Computed values

According to DFT (PBEsol), Rh2Co5 (space group R-3m) has a lattice constant a of 2.558 Å and a c lattice constant of 42.90 Å. At the DFT (r2SCAN) level, Ca4LaSe5 (space group I4/mmm) shows a lattice constant a of 4.225 Å and a c lattice constant of 29.91 Å. At the r2SCAN+D3(BJ) level, a P dopant on a S site (site 6 of 6) in NbSnS3Se (space group P3m1) (1 out of 18) shows a lattice constant a of 3.566 Å, a c lattice constant of 23.82 Å, a ⟨d⟩ from the doped site to its 3 NNs of 2.453 Å and a change in average atomic volume of -0.118 %. At the DFT (r2SCAN) level, Mn substituting for Pd in Pt2PdNi6 (space group P42/mnm) (1 in 4) shows a lattice constant a of 7.702 Å, a c lattice constant of 3.707 Å, a ⟨d⟩ from the doped site to its 12 NNs of 2.615 Å and a change in average atomic volume of -0.337 %.